First-principles data

We ran HSE on cubic YSc₃Rh₄Te₄ [P4̄3m] and found that its ScRhTe–YRhTe mixing energy (F4̄3m endmembers as reference) is 8.464 meV per atom.
We ran PET-OMat-S (machine-learned potential) on the (010) surface of Ta2Se3 [P21/m] (6.7 Å film) and found that its surface energy is 0.73 J/m^2.
When orthorhombic VCu₃Ru₅ [Imm2] is calculated with MACE-MPA-0 (machine-learned potential), the θD from elastic constants is 383.6 K.
We ran r²SCAN on a Re(W) center in cubic tungsten trioxide [Pm3̄m] (1 of 8 replaced) and found that its cell length a is 3.790 angstrom, its mean dopant-site bond length (CN = 6) is 1.864 angstrom and its relative variation of the volume per atom is -0.488 %.
When a (112̄0)-oriented surface of trigonal RhPd [P3m1] (t_film = 9.5 Å) is calculated with r2SCAN+SOC, the vacuum work function is 4.77 eV.
When a Pd(Cu) center (site 1 of 3) in trigonal Co₆NiCu₃ [P3m1] (dopant: Pd, 16.7%) is calculated with r2SCAN+rVV10, the DOS within ~0.4 eV of EF is 0.726 states/eV per atom, the spin polarization near EF is -61.25 %, the cell spin magnetic moment is 23.18 μB and the maximum local spin moment is 1.976 μB.
We ran HSE03 on a Pd(Ru) center in tetragonal RuRh₄Al₅ [P4/mmm] (1 of 4 replaced) and found that its DOS within ~0.4 eV of EF is 0.154 states/eV per atom.
When a (100)-oriented surface of orthorhombic HfIrGe [Pnma] (t_film = 9.7 Å) is calculated with HSE (remark: doubtful: it includes the strain energy of another functional's geometry), the surface energy is 2.06 J/m^2.
We ran GGA-PBEsol on a (010)-oriented surface of MnP-type tungsten phosphide (t_film = 8.1 Å) and found that its vacuum work function is 4.61 eV.
When a (001)-oriented surface of cubic Mo₃Pt₂N [P4₁32] (t_film = 3.4 Å) is calculated with HISS, the vacuum work function is 4.60 eV.
We ran GGA-PBEsol on a (100)-oriented surface of tetragonal MgPt₂In [I4/mmm] (t_film = 6.2 Å) and found that its DOS within ~0.2 eV of EF is 0.439 states/eV per atom.
When trigonal Hf₃Zr₅N₈ [P3m1] is calculated with r²SCAN, the DOS within ~0.4 eV of EF is 0.252 states/eV per atom.